Calculated properties

At the r2SCAN meta-GGA level, Mo substituting for Si at the coincidence interface of Si-terminated CoSi2(111) with N-terminated WC-type TaN(0001) (most stable site, one solute atom per 0.86 nm², matched at 7:12 surface cells, rotated by 10.9°, TaN strained by -2.2% and -2.2%) (remark: an idealized interface, with no sites tried inside the TaN; a lower structure may exist; the clean interface may be only metastable) shows a shortest Mo-N distance from the solute of 1.88 Å, a shortest Mo-Co distance from the solute of 2.40 Å, a Bader charge of the Mo solute of 1.48 e and a Voronoi volume of the Mo solute of 10.7 Å³.